Crystal	Symmetry	Functional	Remark	Result
La3BeAlS7	P63	r2SCAN meta-GGA	-	phonon free energy at 50 K 40 meV/atom; phonon free energy at 100 K 37 meV/atom; phonon free energy at 200 K 22 meV/atom; phonon free energy at 298 K -4 meV/atom; phonon free energy at 600 K -123 meV/atom; phonon free energy at 1000 K -339 meV/atom
Hf2Pt2GaSb	I-42d	r2SCAN+SOC	The undoped crystal's own electrons and holes change the coefficient by 10 μV/K or more up to 10¹⁸ per cm³ at 900 K, and the second set's often at heavier doping and lower temperature too. Those values hang on the gap, and on giving electrons and holes the same relaxation time. HSE06 gives these bands a gap of 1.20 eV	carrier concentration n = p in the undoped material at 600 K 8.3e+15 per cm³; carrier concentration n = p in the undoped material at 900 K 4.4e+17 per cm³